DFT results

Crystal	System	Theory	Remark	Result
the aqueous cleavage of the Ti-O bond of Ti(OH)3-OTi(OH)3 (a cluster model of TiO2) by H3PO4	no further explicit waters, etchant at 1 mol/L, a path on which the metal first binds the new group	ωB97M-V/SMD//B3LYP-D4	this method missed its lab check; the change with temperature is unreliable; the metal has fewer neighbors than in many solids, so may react far more easily than its film; the metal may hold too few waters; ωB97M-V's barriers on metals are below measured ones; forms with a further bridge, which can be much lower, were left out	activation free energy at 80 °C (largest rise from the reactants or any earlier minimum) 59.8 kJ mol⁻¹; log10(k_Eyring/s⁻¹) per bond at 80 °C with 1 mol/L etchant 4.0; activation free energy at 160 °C (largest rise from the reactants or any earlier minimum) 61.9 kJ mol⁻¹; log10(k_Eyring/s⁻¹) per bond at 160 °C with 1 mol/L etchant 5.5
amorphous 1:2:1 indium-gallium-zinc oxide	Zn atom (bonded to 5 O; to 4 O without the defect; 3.97 Å from the defect) at an O vacancy with one H 2.4 Å away (charge -1; as H on metal; the missing O was bonded to 3 Ga; the metals nearest to the vacant site are Ga at 1.4 Å, Zn at 2.0 Å, Ga at 2.3 Å, Zn at 3.0 Å and Ga at 3.2 Å)	HSE06 on r²SCAN geometries	such values missed their lab check; a learned potential made the glass; metals trap two of the electrons, and in HSE06 such forms are almost never as stable as charge +1; the sign means little, as η is near 1	⁶⁷Zn quadrupole coupling C_Q (eQV_zz/h) -33.1 MHz
Si vacancy (V_Si) near the interface of an a-SiO2 film on a-InGaZnO4	1.8 Å deep in a-SiO2, measured from interface 1	HSE	one site in one model; includes a wider rearrangement of the stack; an unsure charge correction; this method missed its lab check	thermodynamic charge-state transition energy (0/-2) measured from the valence band top of amorphous InGaZnO4 1.91 eV; thermodynamic charge-state transition energy (-2/-4) measured from the valence band top of amorphous InGaZnO4 2.37 eV
Hf0.75Zr0.25O2 (Pca2₁) doped with Ti at 6.25% of the cation sublattice	fully relaxed Hf23Zr7Ti2O64 supercell, one special quasi-random structure	HSE06 on r²SCAN+rVV10 geometries	not checked against measurements	calculated energy gap (counting any defect levels) 4.7 eV